DFT results

formula; symmetry; system; theory; calculated band gap [eV]
Co3Pd; No. 12; spin-restricted; PBE; 0.00
W2MoGe3Si3; I4mm; -2% biaxial strain in the (001) plane; r²SCAN; 0.00